First-principles data

Formula; System; Theory; Remark; Result
dissociation of adsorbed CH3I into adsorbed CH3 and I on Ru(0001); -; harmonic transition-state theory on r2SCAN+rVV10//rev-vdW-DF2; the same calculation in rev-vdW-DF2 missed its lab check on barriers; "log10 k_fwd (s⁻¹) at 200 °C 9.4; log10 k_fwd (s⁻¹) at 300 °C 9.9; log10 k_fwd (s⁻¹) at 400 °C 10.2; log10 k_b (s⁻¹ per site, unit coverages) at 300 °C -8.6; base-10 logarithm of the reactive sticking coefficient at 300 °C 0.0"
surface reaction CCN* → C2* + N* on the Si-terminated IrSi(011) surface (axes b < a < c); -; harmonic transition-state theory on r2SCAN+rVV10//rev-vdW-DF2; "the same calculation in rev-vdW-DF2 missed its lab check on barriers; a much lower path may exist"; "log10 k_fwd (s⁻¹) at 200 °C -20.3; log10 k_fwd (s⁻¹) at 300 °C -14.5; log10 k_fwd (s⁻¹) at 400 °C -10.4; log10 k_b (s⁻¹ per site, unit coverages) at 300 °C -1.6"
scission of surface-bound (CH3)2NNH2 into surface-bound N(CH3)2 and NH2 on Ir(111) predosed with F to 9.7 atoms/nm²; 1.03 nm² surface supercell; harmonic transition-state theory on optB88-vdW//rev-vdW-DF2; "the same calculation in rev-vdW-DF2 missed its lab check on clean surfaces' barriers; the barrier may be too low, as DFT didn't follow the whole path"; "log10 k_fwd (s⁻¹) at 200 °C 6.1; log10 k_fwd (s⁻¹) at 300 °C 7.4; log10 k_fwd (s⁻¹) at 400 °C 8.4; log10 k_b (s⁻¹ per site, unit coverages) at 300 °C 3.3"
reaction of adsorbed H2 with adsorbed O to give adsorbed OH and adsorbed H on the Si-terminated (112) surface of tetragonal MoSi2; -; harmonic transition-state theory on optB88-vdW//rev-vdW-DF2; "the same calculation in rev-vdW-DF2 missed its lab check on barriers; the surface itself rearranges"; "log10 of the forward rate constant in s⁻¹ at 200 °C, per site at unit coverages 0.9; log10 of the forward rate constant in s⁻¹ at 300 °C, per site at unit coverages 2.4; log10 of the forward rate constant in s⁻¹ at 400 °C, per site at unit coverages 3.4; log10 k_b (s⁻¹ per site, unit coverages) at 300 °C -1.5"
reaction Ru(tmm)(CO)3* → Ru(CH2C(CH)CH2)(CO)3* + H* on Ru/Si-terminated CsCl-type RuSi(110); tmm: trimethylenemethane; harmonic transition-state theory on RPBE//rev-vdW-DF2; "the barrier may be too low, as DFT didn't follow the whole path; the reactant is unbound in this method, so this means little"; "log10 k_fwd (s⁻¹) at 200 °C 1.0; log10 k_fwd (s⁻¹) at 300 °C 3.0; log10 k_fwd (s⁻¹) at 400 °C 4.4"
scission of surface-bound MoO(CH3)Cl into surface-bound MoOCl and CH3 on Mo(110); -; harmonic transition-state theory on RPBE//rev-vdW-DF2; an earlier saddle may be higher; "log10 k_fwd (s⁻¹) at 200 °C 12.1; log10 k_fwd (s⁻¹) at 300 °C 12.1; log10 k_fwd (s⁻¹) at 400 °C 12.2; log10 k_b (s⁻¹ per site, unit coverages) at 300 °C 6.6"
dissociation of adsorbed CCHCHO into adsorbed CCHCO and H on Cu(111); -; harmonic transition-state theory on r2SCAN+rVV10//rev-vdW-DF2; the same calculation in rev-vdW-DF2 missed its lab check on barriers; "log10 k_fwd (s⁻¹) at 200 °C 3.3; log10 k_fwd (s⁻¹) at 300 °C 5.0; log10 k_fwd (s⁻¹) at 400 °C 6.3; log10 k_b (s⁻¹ per site, unit coverages) at 300 °C 10.2"
reaction TiCpCl3* + Si* → TiCpCl2* + SiCl* on Si-terminated C54-TiSi2(111); -; harmonic transition-state theory on optB88-vdW//rev-vdW-DF2; "the same calculation in rev-vdW-DF2 missed its lab check on barriers; the surface itself rearranges; the barrier may be too low, as DFT didn't follow the whole path; DFT didn't follow the whole path; the saddle is mainly another motion than the bond's breaking"; "log10 of the forward rate constant in s⁻¹ at 200 °C, per site at unit coverages 4.5; log10 of the forward rate constant in s⁻¹ at 300 °C, per site at unit coverages 5.7; log10 of the forward rate constant in s⁻¹ at 400 °C, per site at unit coverages 6.5; log10 k_b (s⁻¹ per site, unit coverages) at 300 °C 4.4"